compound; space group; functional; result
cubic Laves phase LaRu2; -; rev-vdW-DF2; "spin moment at the La site 0.00 μB; spin moment at the Ru site 0.00 μB"
dhcp lanthanum; #194; HSEsol; spin moment at the La site 0.00 μB